DFT results

1. bare Al(111), ordered monolayer of the thiol C11H24OS (R-SH → RS* + ½ H2, R = 11-hydroxyundecyl), 3.63 molecules per nm², 1 per cell: rev-vdW-DF2 (remark: not checked against measurements) WF of the uncoated surface 4.27 eV